DFT results

With DD-PBE0 on HSE06 geometries, we obtain for a Se dopant on an O site in monoclinic ZrO₂ (charge +3, spin 1/2, on the O site with 3 Zr at a mean 2.09 Å, about C1 symmetry, nucleus: Zr with 7 O at 2.03 to 2.30 Å and 1 Se at 3.54 Å, 3.54 Å from the atom with the most spin) (remark: this charge is never the stable one; the isotropic part lacks core polarization) an anisotropic component (A∥ − A_iso)/2 of the ⁹¹Zr hyperfine tensor of -1.41 MHz.